Within r2SCAN+rVV10 with HSE06 band edges, a tetragonal AgGaS<sub>2</sub>(110)/trigonal ZrSe<sub>2</sub>(0001) heterostructure is found to have a valence offset (film less substrate) of -0.525 eV and a conduction offset (film less substrate) of 0.901 eV.
Within r2SCAN+rVV10 with HSE06 band edges, I4mm BaSrTi2O6(100) [perovskite (110)] on Pm-3m SrTiO3(110), fit 2 is found to have a valence offset (film less substrate) of 0.202 eV and a conduction offset (film less substrate) of 0.171 eV.
a pyrochlore Lu<sub>2</sub>Sn<sub>2</sub>O<sub>7</sub>(110)/tetragonal HfO<sub>2</sub>(100) heterostructure was studied in r2SCAN+rVV10 with HSE06 band edges, where its valence offset (film less substrate) equals -0.0881 eV and its conduction offset (film less substrate) equals -1.94 eV.
Fd-3m ZnGa2O4(110) on F-43m AlSb(110) was studied in r2SCAN+rVV10 with HSE06 band edges, where its valence offset (film less substrate) equals -3.49 eV and its conduction offset (film less substrate) equals -0.624 eV.
Within r2SCAN+rVV10 with HSE06 band edges, an orthorhombic GaO<sub>2</sub>H(100)/monoclinic Ga<sub>2</sub>O<sub>3</sub>(100) heterostructure is found to have a valence offset (film less substrate) of -1.02 eV and a conduction offset (film less substrate) of 0.332 eV.
a TiSi2-type RuAl<sub>2</sub>(111)/orthorhombic CaH<sub>2</sub>(011) heterostructure was studied in r2SCAN+rVV10 with HSE06 band edges, where its valence offset (film less substrate) equals 3.28 eV and its conduction offset (film less substrate) equals -0.256 eV.
a tetragonal Rb<sub>2</sub>HgO<sub>2</sub>(001)/hexagonal MoSe<sub>2</sub>(0001) heterostructure was studied in r2SCAN+rVV10 with HSE06 band edges, where its valence offset (film less substrate) equals 0.382 eV and its conduction offset (film less substrate) equals 2.37 eV.
Pnma BaCl2(001) on F-43m GaAs(111)B was studied in r2SCAN+rVV10 with HSE06 band edges, where its valence offset (film less substrate) equals -3.57 eV and its conduction offset (film less substrate) equals 1.38 eV.